DFT results

HSE06 hybrid DFT gives a (110) film of Ca4ZrPd5 (parent-cubic {110} orientation, thickness of about 10 Å, with replacement of the outermost calcium by lanthanum) a calculated band gap of 0.00 eV.

r²SCAN-L gives V_Ir^{0} (site 1 of 2) in Mg2Ir3Zn3 (space group Amm2) (simulation box of 24 atoms) an electronic DOS in a window of about ±0.4 eV centered on the Fermi energy of 0.437 states/eV per atom.